r2SCAN+rVV10 gives the bcc Li (110)/tetragonal NbAs (101) interface, fit 3 a work of separation of 2.47 J/m², a shortest distance across of 2.39 Å and a contact potential of -2.16 eV. r2SCAN+rVV10 gives Cmcm TaB(010) on I4/mcm Co2B(101) a work of separation of 6.12 J/m², a shortest distance across of 2.23 Å and a contact potential of -0.263 eV. r2SCAN+rVV10 gives the cubic Na2S (111)/α-BaCu2S2 (001) interface a work of separation of 0.902 J/m², a shortest distance across of 2.15 Å and an interface dipole of -2.84 eV. r2SCAN+rVV10 gives the fluorite ThO2 (111)/cubic GaP (111)B interface, fit 2 a work of separation of 0.926 J/m², a shortest distance across of 1.83 Å and an interface dipole of -0.666 eV. r2SCAN+rVV10 predicts that the cubic Lu2O3 (110)/cubic BaTe (100) interface has a work of separation of 0.936 J/m², a shortest distance across of 2.74 Å and an interface dipole of -0.976 eV. r2SCAN+rVV10 gives the orthorhombic BaI2 (100)/tetragonal SrMoO4 (001) interface a work of separation of 0.420 J/m², a shortest distance across of 2.84 Å and an interface dipole of 1.08 eV. r2SCAN+rVV10 gives the cubic LaMg2 (110)/fcc Cu (110) interface a work of separation of 2.67 J/m², a shortest distance across of 2.52 Å and a contact potential of -1.37 eV. r2SCAN+rVV10 predicts that the cubic Cu3Au (100)/rock-salt LuN (100) interface (remark: this method failed a lab check: work of separation) has a work of separation of 1.88 J/m². r2SCAN+rVV10 predicts that the tetragonal SrNb4O6 (001)/hexagonal Mg (0001) interface has a work of separation of 0.981 J/m², a shortest distance across of 2.09 Å and a contact potential of -0.926 eV. r2SCAN+rVV10 predicts that the cubic Na2Se (111)/hexagonal MoTe2 (0001) interface has a work of separation of 0.259 J/m², a shortest distance across of 3.18 Å and an interface dipole of -0.615 eV. r2SCAN+rVV10 gives the cubic HfPdSn (110)/cubic CdTe (110) interface a work of separation of 1.78 J/m², a shortest distance across of 2.75 Å and an interface dipole of 0.241 eV. r2SCAN+rVV10 predicts that Im-3m Mo(110) on I4/mcm Ta2Ni(110) has a work of separation of 5.33 J/m², a shortest distance across of 2.52 Å and a contact potential of 0.782 eV. r2SCAN+rVV10 gives the cubic LaS (100)/α2-Ti3Al (0001) interface a work of separation of 1.85 J/m², a shortest distance across of 2.53 Å and a contact potential of -2.38 eV. r2SCAN+rVV10 predicts that the bcc Li (111)/rhombohedral MoS2 (0001) interface (remark: this method failed a lab check: work of separation) has a work of separation of 1.07 J/m². r2SCAN+rVV10 gives the cubic MgAl2O4 (110)/cubic Si (110) interface a work of separation of 1.62 J/m², a shortest distance across of 1.73 Å and an interface dipole of -1.63 eV. r2SCAN+rVV10 predicts that the hexagonal C (0001)/rock-salt LiF (100) interface (remark: this method failed a lab check: work of separation) has a work of separation of 0.297 J/m².